First-principles data

Crystal & System & Method & Remark & Fractional lattice constant change divided by dopant number density [Å^3] & Calculated ΔEg from dopant-induced strain only [eV] \\
\hline
3C-SiC (F-43m) with O on 3.12% of the C sites (1.5×10²¹ cm⁻³) & periodic array of neutral dopants, at the undoped r2SCAN lattice, site symmetry 3m & r²SCAN & not checked against measurements; another form is close in energy, and other methods may prefer it & -0.12 & 0.000 \\